DFT results

At the PBEsol level, monoclinic molybdenum chromium carbide (Mo<sub>2</sub>Cr<sub>3</sub>C<sub>2</sub>) (C2/m) (under uniaxial strain of +2.4% in the [100] direction) shows a mean atomic volume of 10 A^3/atom.

At the r²SCAN level, tetragonal intermetallic Sr<sub>2</sub>Zn<sub>4</sub>Ga<sub>3</sub>Sn (P-4m2) (at a pressure of 6 GPa) shows a lattice parameter along the a axis of 4.238 Å, a c lattice constant of 10.78 Å, a theoretical density of 6.560 g/cm³, an average nearest-neighbor distance of 2.652 Å, a min. Zn–1NN distance of 2.429 Å and a longest Zn–X distance (X = first-shell neighbor) of 2.656 Å.

At the PET-OMat-S (machine-learned potential) level, Fe2PdAl2B2 (Cmmm) (-2.4% biaxial strain in the (001) plane) shows a mean atomic volume of 10 A^3/atom.

According to r²SCAN, monoclinic barium aluminum oxide (BaAl<sub>4</sub>O<sub>7</sub>) (C2/c) (+3.6% strain along the [001] axis, no transverse cell relaxation) has an axial stress under uniaxial loading (tensile positive) of 7.011 GPa.